Crystal & Case & Theory & Remark & Theoretical E$_{g}$ of the thin slab before reaction, surface states included [eV] & Energy of the highest occupied state of the initial slab, referenced to vacuum [eV] & Energy of the lowest unoccupied state of the initial slab, referenced to vacuum [eV] & Theoretical thin-slab bandgap (transition state, surface states included) [eV] \\
\hline
a-Si$_{3}$N$_{4}$ (4.3 F nm⁻², 4.3 NH nm⁻²) & etch step (*N)2SiF2 + CHF3(g) → (*N)SiF3 + *N(CHF2) (CHF3 breaking the Si-N back bond; once the site has reacted with 1 HF), at the Si that starts bonded to F at 1.58, F at 1.58, N at 1.72 and N at 1.74 Å, whose 1.72 Å bond breaks, 1.16 nm² cell & HSE06-D3(BJ)//r2SCAN+rVV10 & one patch of a glass that a learned potential made; one site of one small amorphous model; the surface is metastable, as it has a lower form & 5.04 & -6.97 & -1.93 & 2.20 \\